β-gallium oxide, oxygen self-interstitial adjacent to an oxygen self-interstitial, charge +1, spin 1/2, about C1 symmetry, nucleus: O with 1 O at 1.43 Å and 1 Ga at 1.86 Å, part of the defect, 2.53 Å from the atom with the most spin by HSE06 (remark: this charge is never the stable one) -> oxygen-17 hyperfine interaction tensor eigenvalue closest to zero 1.32 MHz, ¹⁷O principal hyperfine coupling constant (middle by magnitude) 1.46 MHz, principal component of A(¹⁷O) with the largest absolute value -3.78 MHz, core spin-polarisation contribution to A_iso(¹⁷O) 1.04 MHz
isolated slab with 8 metal-atom layers built from bulk P21/c ZrO₂ in the (-101) orientation, 1 H₂O(ads) per side per cell, cell area 35 Å² by r²SCAN+rVV10 (remark: not checked against measurements; sensitive to the arrangement of H; the k-mesh can miss a band edge) -> mean ionization potential (IP) of the top and bottom surfaces 6.99 eV, electron affinity χ (two-surface average) 2.73 eV, calculated band gap (counting any surface states) 4.26 eV
MoSi₂(10-11) surface reaction Si₂H₆* → SiH₃SiH₂* + H* (hexagonal crystal structure, Si-terminated slab) by rev-vdW-DF2 (remark: the saddle is mainly another motion than the bond's breaking) -> breaking Si-H bond distance at the TS 1.52 Å, magnitude of the imaginary frequency at the transition state in the rigid-slab approximation 63 cm^-1, net adsorbate charge at the transition state from Bader analysis -0.03 e, ΔZPE‡ (forward) -0.01 eV
RhCl(PF₃)₂* dissociation into RhCl(PF₃)* and PF₃* on Cl-precovered Rh(111) (2.5 Cl/nm²), 1.57 nm² of surface per periodic cell by harmonic transition-state theory on rev-vdW-DF2 (remark: this method missed its lab check on clean surfaces' barriers; no saddle, as the path falls straight to the products; may be too fast, as any rise to the separated fragments isn't counted) -> log10(reaction probability per collision from the gas) at 300 °C, site blocking by the layer ignored 0.0
the reactant complex of the gas-phase ligand exchange Al(CH3)2Cl + AlH3 → AlH(CH3)Cl + AlH2(CH3), singlet by r²SCAN-D4//ωB97X-D3(BJ) (remark: not checked against measurements) -> ΔH(298 K) relative to separated reactants -140.2 kJ/mol
the gas-phase dissociative ionization e⁻ + InMe2Ph → InMePh⁺ + CH3 + 2 e⁻ by PBE0-D3(BJ)//ωB97X-D3(BJ) (remark: not checked against measurements) -> thermochemical onset at 0 K 8.39 eV
GaAs (F-43m) with C on 1.56% of the Ga sites (3.4×10²⁰ cm⁻³), periodic array of neutral dopants, at the undoped r2SCAN lattice by r2SCAN -> mean normal strain (ε_xx + ε_yy + ε_zz)/3 on freeing the cell -0.210 %, linear lattice strain per unit dopant concentration -6.11 Å^3
amorphous indium-gallium oxide (2:1 In:Ga), metal atom (of those within 4 Å) whose 1s level changes most at interstitial H (charge +1) by r²SCAN ΔSCF (remark: not checked against measurements; a learned potential made the glass; without the cell's charged background, about 0.2 eV higher per unit of positive charge; some sites include a lasting rearrangement of the glass) -> In 3d BE shift vs. the defect-free film's In mean (average of 6 In sites) 0.25 eV, minimum In 3d core-level shift (CLS) across 6 In sites, referenced to the mean In binding energy in the defect-free film -0.21 eV, highest In 3d core-level shift among 6 In sites, relative to the mean In 3d binding energy of the defect-free film 0.45 eV
SiOCH, modeled as methylated amorphous SiO₂ with 2.8 Si-CH₃ and 1.4 OH per nm², reaction O-H* + SiH3Cl → O-SiH3* + HCl, cell footprint 1.45 nm² by ωB97M-V//r²SCAN+rVV10 (remark: not checked against measurements; one patch of a glass that a learned potential made; the slab may have a lower form) -> reaction energy from the separated reactants to the adsorbed products -0.46 eV, overall energy change of reaction from isolated reactants to isolated products -0.22 eV, desorption energy of the gaseous by-product 0.23 eV
gas-phase reaction SiH3(iBu) → SiH3 + iBu by a collision-limit estimate on CCSD(T)//PBE0-D3(BJ) (remark: not checked against measurements) -> upper-bound log10 k(p→∞) at 200 °C, with k in s⁻¹ -20.0, upper-bound log10 k(p→∞) at 300 °C, with k in s⁻¹ -13.2, upper-bound log10 k(p→∞) at 400 °C, with k in s⁻¹ -8.4
cyclo[C(CH2CH3)(SiH3)CHCHCHCH] adsorbed on Ni-terminated δ-Ni2Si(100) (axes b < a < c) by RPBE//rev-vdW-DF2 (remark: the same calculation in rev-vdW-DF2 missed its lab check) -> adsorption energy (negative values indicate binding) -1.44 eV, E_form (ref. CH₄(g), SiH₄(g), H₂(g)) 6.88 eV
wurtzite-structure AlN containing 16.7 at.% calcium and 16.7 at.% zirconium relative to total cations, zero stress, one Al₃₂Ca₈Zr₈N₄₈ special quasirandom structure (SQS), single-domain by r²SCAN+rVV10 -> clamped-ion e33 -0.53 C/m2, ionic contribution to the piezoelectric coefficient e33 2.33 C/m2, elastic constant C33 without internal-strain relaxation 365 GPa
gaseous SiPhCl2, name: dichloro(phenyl)silicon by ωB97X-D3(BJ) -> net Hirshfeld charge on the Si atom 0.28 e, Hirshfeld charge on the phenyl ligand -0.04 e, Hirshfeld charge q(Cl) per atom -0.12 e, spin population (Hirshfeld) of the silicon atom 0.67, Hirshfeld spin population on the phenyl ligand 0.13, per-atom Cl Hirshfeld spin population 0.10
aluminum arsenide, interstitial carbon by r²SCAN with HSE06 band edges (remark: a lower state may be missing) -> max. stable charge state q 1 e, lowest thermodynamically stable charge state -2 e
a 4-atom Au cluster on Ru(0001), with a quarter layer of O in hcp hollows (2×2), lowest form found, unreacted with the surface by r²SCAN+rVV10 (remark: this method missed its lab check; a larger cell may hold a lower, longer shape; the slab's magnetism may be an artefact) -> E_b = [n E_adatom/slab − E_cluster/slab − (n − 1) E_slab]/n 0.19 eV, ΔE for detaching one adatom to infinite separation on the surface 0.33 eV, ΔE per atom relative to bulk metal 0.41 eV, average energy per atom needed to remove all atoms of the cluster from the surface to vacuum as free atoms 3.41 eV, fragmentation energy into adsorbed clusters of 2 and 2 atoms 0.49 eV
gas-phase reaction TeH(OEt) → Te + EtOH by CCSD(T)//PBE0-D3(BJ) (remark: not checked against measurements; the products need a change of spin) -> Δ‡H at 298 K (one step) 152.5 kJ/mol